Crystal & Space group & Theory & Result \\
\hline
ZrCrCuS$_{4}$ & No. 10 & DFT (r2SCAN) & average Bader charge of Cu 0.65 e; average Bader charge of Cr 1.38 e; average Bader charge of Zr 2.14 e; average Bader charge of S -1.04 e \\
Mg8Ag & I4/mmm & DFT (r2SCAN) & average Bader charge of Mg 0.45 e; average Bader charge of Ag -3.58 e \\
NiSrC$_{2}$ & No. 38 & DFT (r2SCAN) & average Bader charge of Sr 1.45 e; average Bader charge of Ni 0.18 e; average Bader charge of C -0.82 e \\
Tl2CaP2O6 & R-3m & DFT (r2SCAN) & average Bader charge of Tl 0.80 e; average Bader charge of Ca 1.68 e; average Bader charge of P 3.03 e; average Bader charge of O -1.56 e \\
NaLiAlTiP$_{3}$O$_{12}$ & No. 5 & DFT (r2SCAN) & average Bader charge of Na 0.91 e; average Bader charge of Li 0.92 e; average Bader charge of Al 2.63 e; average Bader charge of Ti 2.47 e; average Bader charge of P 3.91 e; average Bader charge of O -1.56 e \\
Sn$_{3}$TlNa$_{5}$ & No. 14 & DFT (r2SCAN) & average Bader charge of Na 0.79 e; average Bader charge of Tl -0.81 e; average Bader charge of Sn -1.05 e \\
SrLa2Pd9 & R-3m & DFT (r2SCAN) & average Bader charge of Sr 1.41 e; average Bader charge of La 1.50 e; average Bader charge of Pd -0.49 e \\
Zn6InGa8 & R-3 & DFT (r2SCAN) & average Bader charge of Zn 0.05 e; average Bader charge of In 0.31 e; average Bader charge of Ga -0.07 e \\
Pt$_{4}$Ho$_{3}$ & No. 148 & DFT (r2SCAN) & average Bader charge of Ho 1.70 e; average Bader charge of Pt -1.28 e \\
Cs2Hg2NiBr8 & P-1 & r2SCAN+U+rVV10 & average Bader charge of Cs 0.84 e; average Bader charge of Hg 0.71 e; average Bader charge of Ni 1.00 e; average Bader charge of Br -0.51 e \\
TcLi$_{5}$O$_{5}$ & No. 12 & DFT (r2SCAN) & average Bader charge of Li 0.89 e; average Bader charge of Tc 2.34 e; average Bader charge of O -1.36 e \\
K2NaErBr6 & P21/c & r2SCAN+rVV10 & average Bader charge of K 0.86 e; average Bader charge of Na 0.88 e; average Bader charge of Er 2.04 e; average Bader charge of Br -0.77 e \\
Al$_{2}$Cu$_{7}$Ca$_{3}$ & No. 166 & DFT (r2SCAN) & average Bader charge of Ca 1.32 e; average Bader charge of Cu -0.86 e; average Bader charge of Al 1.03 e \\
InCuPt$_{2}$ & No. 123 & DFT (r2SCAN) & average Bader charge of Pt -0.65 e; average Bader charge of Cu 0.30 e; average Bader charge of In 0.99 e \\
Cs2DyCl5 & Pnma & r2SCAN+rVV10 & average Bader charge of Cs 0.88 e; average Bader charge of Dy 2.11 e; average Bader charge of Cl -0.77 e \\
KSb$_{2}$O$_{8}$P & No. 15 & DFT (r2SCAN) & average Bader charge of K 0.91 e; average Bader charge of Sb 3.14 e; average Bader charge of P 3.90 e; average Bader charge of O -1.39 e \\